Simulation summary

BeZn3Se4 (P-43m, No. 215) by DFT (r2SCAN) -> ΔH_mix relative to ZnSe (F-43m) and BeSe (F-43m) 15.82 meV atom⁻¹
Be3ZnSe4 (P-43m, No. 215) by DFT (r2SCAN) -> ΔH_mix relative to ZnSe (F-43m) and BeSe (F-43m) 24.07 meV atom⁻¹